Calculated properties

rev-vdW-DF2 run on Langmuir–Hinshelwood step ZnF(a) + H(a) → Zn(a) + HF(a) on the (0001) face of Ru (remark: the saddle is only one stage's, and another may be higher; DFT didn't follow the whole path) finished: stretched Zn-F bond length in the TS geometry (bond breaking) = 2.00 Å, r(F···H) of the newly forming bond in the transition structure = 1.30 Å, abs(ν_imag) at the TS, rigid slab = 1062 1/cm, q_ads(TS), net Bader charge = 0.04 e, zero-point energy correction to the forward activation energy = -0.09 eV